Crystal, Functional, Surface energy γ [J/m2], Critical Δμ for surface clearing [eV], Average surface stress f [N/m], Distance in chemical potential to a phase boundary [eV]
Ge in Si(001) under Br at Δμ = −0.115 eV, VASP (PBE), 0.393, -0.938, -0.115, 0.78